DFT results

In3Ti2Hf3 (#71) | r2SCAN | θD^el 277.7 K
Mn8CrVTi6 (#139) | r2SCAN | N(E) within ~0.4 eV of EF 0.910 states/eV per atom
Zr2Hf2C3O (#166) | r2SCAN | theoretical energy band gap 0.00 eV
RhZnSi2 (#129) | r2SCAN+SOC | N(E) within ~0.2 eV of EF 0.280 states/eV per atom
PbNiY (#194) | r2SCAN+rVV10 | N(E) within ~0.2 eV of EF 0.489 states/eV per atom
In8P3Sb5 (Cm), Cm order with 54% unlike pairs | HSE06 | theoretical energy band gap 0.32 eV
AuTlCl4 (C2/m) | r2SCAN+rVV10 | enthalpy of formation -0.75 eV atom⁻¹
V2MnBaK2O8 (#164) | AM05+U | highest spin magnetic moment among all atomic sites 4.581 Bohr magnetons